[DFT (r2SCAN)] Sc8C3ON3 (R-3m): orbital-resolved DOS at EF for Sc 3d (eV⁻¹ per Sc atom) = 0.43, orbital-resolved DOS at EF for C 2p (eV⁻¹ per C atom) = 0.62, orbital-resolved DOS at EF for O 2p (eV⁻¹ per O atom) = 0.068, orbital-resolved DOS at EF for N 2p (eV⁻¹ per N atom) = 0.17
[DFT (r2SCAN)] NiGdBC (P4/nmm, tetragonal): orbital-resolved DOS at EF for Gd 5d (eV⁻¹ per Gd atom) = 0.21, orbital-resolved DOS at EF for Gd 4f (eV⁻¹ per Gd atom) = 0.012, orbital-resolved DOS at EF for Ni 3d (eV⁻¹ per Ni atom) = 0.27, orbital-resolved DOS at EF for B 2p (eV⁻¹ per B atom) = 0.11, orbital-resolved DOS at EF for C 2p (eV⁻¹ per C atom) = 0.085
[DFT (r2SCAN)] FeCuP6 (C2/m): orbital-resolved DOS at EF for Fe 3d (eV⁻¹ per Fe atom) = 0.62, orbital-resolved DOS at EF for Cu 3d (eV⁻¹ per Cu atom) = 0.30, orbital-resolved DOS at EF for P 3p (eV⁻¹ per P atom) = 0.22
[DFT (r2SCAN)] ZnFeSc2 (P4/mmm, tetragonal): orbital-resolved DOS at EF for Sc 3d (eV⁻¹ per Sc atom) = 0.78, orbital-resolved DOS at EF for Fe 3d (eV⁻¹ per Fe atom) = 1.32, orbital-resolved DOS at EF for Zn 3d (eV⁻¹ per Zn atom) = 0.014